First-principles data

PET-OMat-S (machine-learned potential) predicts that monoclinic Al2NbTa2W3 (space group No. 6) has a lowest optical phonon at the zone centre (negative if imaginary) of 79.70 cm⁻¹.

DFT-PBEsol gives orthorhombic In2Al3N5 (space group No. 71) a lowest optical phonon at the zone centre (negative if imaginary) of -120.5 cm⁻¹.

PET-OMat-S (machine-learned potential) gives hexagonal RuHf6TeSe (space group No. 174) a lowest optical phonon at the zone centre (negative if imaginary) of 65.86 cm⁻¹.

rVV10 predicts that C4H15B11Br6Ge (space group P-1) has a lowest optical phonon at the zone centre (negative if imaginary) of 22.77 cm⁻¹.